1. free-standing (010) slab of monoclinic (P21/c) HfO<sub>2</sub> with 6 cation layers, with 1 NH3 taken up on each face per 26 Å² cell: LDA on r2SCAN+rVV10 geometries (remark: not checked against measurements) surface energy (mean of both faces, relative to the crystal and free NH3 at 0 K) 0.91 J/m², energy relative to the bulk monoclinic (P21/c) phase and free NH3 at 0 K 248.8 meV per cation, energy change from the bare film (per NH3 taken up, negative if favorable) -1.357 eV
2. vacuum-separated ZrO<sub>2</sub> (001) slab containing 7 cation planes and constructed from the tetragonal structure (space group P42/nmc), indexed on a 3.6 × 3.6 × 5.2 Å cell, bare: r2SCAN on r2SCAN+rVV10 geometries (remark: not checked against measurements) surface energy (mean of both faces) 1.38 J/m², energy relative to the bulk monoclinic (P21/c) phase 398.5 meV per cation, energy of the crystal that it was cut from relative to the bulk monoclinic (P21/c) phase 79.8 meV per cation, magnitude of the difference between its faces' vacuum levels 0.02 eV
3. isolated slab with 6 metal-atom layers built from bulk ferroelectric Pca21 Hf<sub>0.5</sub>Zr<sub>0.5</sub>O<sub>2</sub> in the (010) orientation, polar axis c, Hf and Zr in alternate planes, with 4 H2O taken up on each face per 27 Å² cell: PBEsol on r2SCAN+rVV10 geometries (remark: the same calculation in r2SCAN+rVV10 missed its lab check) surface energy (mean of both faces, relative to the crystal and free H2O at 0 K) -1.04 J/m², energy change from the bare film (per H2O taken up, negative if favorable) -1.181 eV